amorphous InGaZnO₄, Zn atom (with a share of the trapped electrons; neighbours O at 2.02, 2.04 and 2.08 Å; nearest metal In at 2.63 Å; 2.39 Å from the defect) at interstitial H (charge -1; as a hydroxyl; nearest metals Ga at 2.2 Å, Zn at 2.4 Å, Ga at 2.4 Å, In at 2.9 Å and Ga at 3.0 Å) / r²SCAN (remark: such values missed their lab check; a learned potential made the glass; metals trap two of the electrons, and in HSE06 such forms are almost never as stable as charge +1; includes a lasting rearrangement of the glass) / quadrupole coupling C_Q of ⁶⁷Zn: 47.0 MHz / field-gradient asymmetry η: 0.11